Simulation summary

Crystal & Space group & Method & r2SCAN superconducting transition temperature from isotropic Eliashberg theory [K] \\
\hline
tetragonal AlBe9Co2 & P-4m2 & isotropic Eliashberg theory in r²SCAN & 0.0 \\
Zr2Nb3In & P4/mmm & isotropic Eliashberg theory in r²SCAN & 11.0 \\
cubic O12Po4Rb3 & Im-3m & isotropic Eliashberg theory in r²SCAN & 13.3 \\
rhombohedral Mo3N4Na & R3m & isotropic Eliashberg theory in r²SCAN & 3.5 \\
tetragonal Hf2InNb2 & P4/nmm & isotropic Eliashberg theory in r²SCAN & 8.6 \\
tetragonal Be5Cu2Ni5Zn2 & P4/mmm & isotropic Eliashberg theory in r²SCAN & 0.0 \\
tetragonal H2Ni3Se & P4/nmm & isotropic Eliashberg theory in r²SCAN & 0.8 \\
rhombohedral B2CTa2 & R-3m & isotropic Eliashberg theory in r²SCAN & 6.1 \\
trigonal Sc2Se3Y & P-3m1 & isotropic Eliashberg theory in r²SCAN & 8.8 \\
C3SiTi4 MAX phase & - & isotropic Eliashberg theory in r²SCAN & 1.8 \\
LaZnSi & P-6m2 & isotropic Eliashberg theory in r²SCAN & 2.3 \\
tetragonal Ca3Te4Y & P4/mmm & isotropic Eliashberg theory in r²SCAN & 0.0 \\
Zr4Mo4Ge3C5 & P-3m1 & isotropic Eliashberg theory in r²SCAN & 7.7 \\
hexagonal Al2Mg & P63/mmc & isotropic Eliashberg theory in r²SCAN & 0.3 \\
ScPt3B & Cmm2 & isotropic Eliashberg theory in r²SCAN & 0.4 \\
tetragonal Ge4MoZr & P4/mmm & isotropic Eliashberg theory in r²SCAN & 1.6 \\